Calculated properties

tetragonal copper aluminum oxide (space group P4mm, #99) by LAK -> density of states within about 0.2 eV of the Fermi level 0.195 states/eV per atom, mean Fermi velocity 1.648 10⁵ m/s
Ba2FeNbO6 (space group P4/mmm), -2% biaxial strain in the (001) plane by PET-OMat-S (machine-learned potential) -> volume 14 Å³ per atom